Simulation summary

wolframite-type InVO4, indium-on-vanadium antisite | r²SCAN with HSE06 band edges (remark: further charges may be stable) | unpaired-spin count for q = -1: 1 | unpaired-spin count for q = -2: 0.00
Ge(1 0 0) surface, outermost layer Ge, subsurface Ge, from the bulk band edges | HSE06 | EA: 3.94 eV [lab value: Ge (diamond structure, Fd-3m): electron affinity 4 eV (298 K)]
Ca2GeI6 (P-31m, no. 162) | r²SCAN+rVV10 | distance between the nearest germanium and iodine atoms: 3.02 Å | distance between the nearest calcium and iodine atoms: 3.12 Å
monoclinic HfO2 (P2_1/c, no. 14), iron diffusing interstitially, charge state 0, unpaired electrons: 2 | HSE06 | migration barrier within the (1 0 0) plane: 2.46 eV
Ta4Rh5Sb5(1 1 0) surface (I-4, no. 82), outermost layer a half-occupied layer of Sb, subsurface Rh | r²SCAN | surface formation energy: 1.62 J m⁻²
Ca2Ge3O8 (C2/m, no. 12), germanium-on-calcium antisite | r²SCAN with HSE06 band edges (remark: further charges may be stable) | PL band width W(300 K) for hole capture by the 0 state: 0.69 eV
RuSi0.733Hf0.267 (Pm-3m, no. 221), chemically disordered alloy | r²SCAN | enthalpy of mixing: 5.6 meV per atom | enthalpic interaction parameter: 0.057 eV per shared site | density: 10.38 g/cm³ | volume expansion relative to Vegard's rule: 0.5 %
Ce4Tm11S22(1 0 0) surface (C2/m, no. 12), outermost layer S, subsurface Tm | r²SCAN | work function φ: 3.75 eV